Computed values

r2SCAN+rVV10 run on unsupported 5-cation-layer HfO2 (001) slab cleaved from the antipolar Pbca phase, indexed on a 10.0 × 5.2 × 5.0 Å cell, bare (remark: not checked against measurements) finished: effective coordination number (ECN) in cation layer 1 from the surface, top and bottom averaged = 5.6, effective coordination number (ECN) in cation layer 2 from the surface, top and bottom averaged = 6.7, effective coordination number (ECN) in cation layer 3 from the surface, top and bottom averaged = 6.7